Compound, Case, Method, Remark, Result
the reactant complex of the gas-phase ligand exchange TaCl5 + SiH3N(CH3)2 → Ta(N(CH3)2)Cl4 + SiH3Cl, singlet, ωB97X-D3(BJ), -, Ta–Cl distance (bond broken in the reaction) 2.34 Å; MBO(Ta–Cl) for the bond broken during the reaction 1.07; Si–N distance (bond broken in the reaction) 1.81 Å; MBO(Si–N) for the bond broken during the reaction 0.86; Ta-N internuclear distance for the bond formed in going from reactants to products 2.41 Å; MBO(Ta–N) for the bond formed during the reaction 0.38
gaseous TaCl3(OH), name: trichloro(hydroxo)tantalum, ωB97X-D3(BJ), -, r(Ta-Cl) (center to ligand) 2.293 Å; Ta–O distance 1.872 Å; smallest Cl–Ta–Cl bond angle 100 °; widest Cl–Ta–Cl angle 125 °; smallest angle between Ta–Cl and Ta–O bonds at the same Ta atom 102 °; largest chlorine–tantalum–oxygen bond angle 130 °
the gas-phase abstraction TaCl5 + SiH3 → TaCl4 + SiH3Cl, -, ωB97X-D3(BJ), -, "R_Ta–Cl (reacting bond in reactant 1) 2.27 Å; Ta-Cl Mayer BO (reacting bond, reactant 1) 1.22; q(Ta) (Hirshfeld, reactant 1) 0.61 e"
gaseous TaCl, -, PBE0-D3(BJ), spin-orbit coupling is treated only roughly; a ground state's spin is unsure, "R(Ta-Cl), central atom-ligand 2.248 Å; intrinsic atomic orbital (IAO) charge of the central Ta atom 0.32 e; net Bader charge on the Ta center 0.60 e"
intermediate formed when TaCl₅ undergoes gas-phase ligand exchange with Al(CH₃)₃ to yield Ta(CH₃)Cl₄ and Al(CH₃)₂Cl, "on the singlet surface, new bonds made with the old ones still present", ωB97X-D3(BJ), -, Ta–Cl distance (bond broken in the reaction) 2.53 Å; MBO(Ta–Cl) for the bond broken during the reaction 0.59; Al–C distance (bond broken in the reaction) 2.14 Å; MBO(Al–C) for the bond broken during the reaction 0.51; Ta-C internuclear distance for the bond formed in going from reactants to products 2.35 Å; MBO(Ta–C) for the bond formed during the reaction 0.69
gaseous TaCl(NH2)⁻, "triplet, anion of: amidochlorotantalum", ωB97X-D3(BJ), a ground state's spin is unsure, Ta–Cl distance 2.388 Å; Ta–N distance 2.014 Å; bond angle ∠(Cl–Ta–N) 169 °
gaseous TaCl4⁺, "singlet, cation of: tantalum tetrachloride", ωB97X-D3(BJ), -, r(Ta-Cl) (center to ligand) 2.203 Å; smallest Cl–Ta–Cl bond angle 109 °; widest Cl–Ta–Cl angle 110 °
gas-phase protonolysis TS for TaCl₅ + CH₃OH → Ta(CH₃O)Cl₄ + HCl, singlet pathway, ωB97X-D3(BJ), -, Ta-Cl distance (breaking bond) 2.69 Å; Mayer bond index of the breaking Ta···Cl bond 0.47; H-O distance (breaking bond) 1.40 Å; Mayer bond index of the breaking H···O bond 0.23; length of the developing tantalum–oxygen bond 1.99 Å; Mayer bond order of the developing tantalum–oxygen bond 0.83